Calculated properties

monoclinic Sn6C5 (C2/m) was studied in PBE+D3, where its near-Fermi-level density of states (DOS, window half-width ≈ 0.4 eV) equals 0.309 states/eV per atom.
orthorhombic Hf2Ti5N7 (Immm) ((001) in-plane biaxial strain of -1.2%) was studied in DFT (PBE), where its near-Fermi-level density of states (DOS, window half-width ≈ 0.4 eV) equals 0.378 states/eV per atom.
orthorhombic Na9Ga4 (Cmcm) was studied in r2SCAN+D4, where its near-Fermi-level density of states (DOS, window half-width ≈ 0.4 eV) equals 0.377 states/eV per atom.
Within DFT (PBEsol), SiC (P3m1) is found to have a near-Fermi-level density of states (DOS, window half-width ≈ 0.4 eV) of 0.254 states/eV per atom.
Within DFT-LDA, InB5N6 (P3m1) is found to have a near-Fermi-level density of states (DOS, window half-width ≈ 0.4 eV) of 0.146 states/eV per atom.
lacunar spinel Mo4AlS8 (F-43m) ((001) in-plane biaxial strain of +1.5%) was studied in r2SCAN meta-GGA (remark: doubtful: the average over energy may be far from the value at the Fermi level itself, and can even change the other way), where its near-Fermi-level density of states (DOS, window half-width ≈ 0.4 eV) equals 0.331 states/eV per atom and its spin polarization near E_F equals -46.30 %.
Within vdW-DF-C09, Li2AgBi (P4/mmm) (P4/mmm order with 33% unlike pairs) (remark: doubtful) is found to have a near-Fermi-level density of states (DOS, window half-width ≈ 0.4 eV) of 0.231 states/eV per atom.
Within DFT (PBEsol), monoclinic HfMn3Fe3SiGe5 (P2) (under biaxial strain of +1.6% in the (100) plane, other dimensions fixed) is found to have a near-Fermi-level density of states (DOS, window half-width ≈ 0.4 eV) of 0.683 states/eV per atom, a spin polarization near E_F of -23.41 %, a largest on-site spin moment of 1.929 μ_B, an energy difference ΔE with respect to the unstrained lattice of 8.644 meV/atom and a mean in-plane stress (negative in compression) of 6.364 GPa.
orthorhombic Y3Ga8 (Immm) (at the lattice parameters of Ca3Ga8) was studied in rev-vdW-DF2, where its near-Fermi-level density of states (DOS, window half-width ≈ 0.4 eV) equals 0.321 states/eV per atom.
Within DFT-LDA, Co2ZnSn (P4/mmm) (spins alternating (110) planes) is found to have a near-Fermi-level density of states (DOS, window half-width ≈ 0.4 eV) of 0.712 states/eV per atom and a largest on-site spin moment of 0.008 μ_B.
Within revTPSS, Ta5NbN6 (Cm) (+1% biaxial strain in the (010) plane, other dimensions held) is found to have a near-Fermi-level density of states (DOS, window half-width ≈ 0.4 eV) of 0.117 states/eV per atom.
tetragonal PdNi2Si3 (P4mm) was studied in DFT (PBEsol), where its near-Fermi-level density of states (DOS, window half-width ≈ 0.4 eV) equals 0.275 states/eV per atom.